{"formula": "α-cristobalite SiO2(101) surface with 4.9 single silanol groups per nm²", "case": "O atom (in HMgO; bonded to H and Mg; accepting an H bond from O) of the adsorbed product of the step O-Mg(C5H5)* + H2O → O-Mg(OH)* + CpH (earlier: MgCp2 binds at O-H and loses Cp as CpH), coverage 0.61 per nm²", "xc": "r2SCAN ΔSCF on r2SCAN+rVV10 geometries", "remark": "its lab check passed, but had no case like this; the product may have lower forms", "core-level O 1s binding energy (from the vacuum level of the adsorbate-free surface, calibrated to one measured line) [eV]": 536.97, "core-level O 1s binding-energy shift (relative to the substrate's own line) [eV]": -1.01, "initial-state part of the O 1s shift (relative to the substrate's own line) [eV]": -1.55, "final-state (screening) part of the O 1s shift (relative to the substrate's own line) [eV]": 0.54}
{"formula": "clean monoclinic HfO2(-111) surface", "case": "surface O atom (bonded to 2 Hf, and to Cl of the adsorbate; 0.1 Å above the adsorbate-free surface's top heavy atom) beside reacted Cl2 (split into Cl (on O) and Cl (on Hf)), coverage 0.76 per nm²", "xc": "r2SCAN ΔSCF on r2SCAN+rVV10 geometries", "remark": "its lab check passed, but had no case like this; other products may be lower; less sure, as electrons probably drifted into a level that the hole pulls down", "core-level O 1s binding energy (from the vacuum level of the adsorbate-free surface, calibrated to one measured line) [eV]": 537.62, "core-level O 1s binding-energy shift (relative to the substrate's own line) [eV]": 2.14, "final-state (screening) part of the O 1s shift (relative to the substrate's own line) [eV]": 0.51}